compound & case & method & remark & standard deviation over atoms of the initial-state Zn 1s shift [eV] & lowest initial-state Zn 1s binding-energy shift (relative to their mean) [eV] & highest initial-state Zn 1s binding-energy shift (relative to their mean) [eV] \\
\hline
amorphous In-Zn oxide (In:Zn = 1:5) & 60 Zn atoms, defect-free, quenched sample 6 & r2SCAN & not checked against measurements; a learned potential made the glass & 0.30 & -0.58 & 0.89 \\
amorphous Ga-Zn oxide (Ga:Zn = 1:1) & 36 Zn atoms, defect-free, quenched sample 5 & r2SCAN & not checked against measurements; a learned potential made the glass & 0.29 & -0.51 & 0.76 \\